First-principles data

Crystal & Symmetry & System & Theory & Calculated smallest direct gap [eV] \\
\hline
γ-H$_2$CdO$_2$ & - & - & GW (G₀W₀@PBE) & 3.364 \\
Ga$_5$AlPAs$_5$ & P3m1, No. 156 & uniaxial strain ε = +1.5% along [1$\bar{1}$00] & revPBE & 0.452 \\
Cs$_3$Cl$_2$Br & Immm, No. 71 & - & WC & 4.747 \\
HgSbSeS2 & - & sheet & HSE06@PBE & 1.900 \\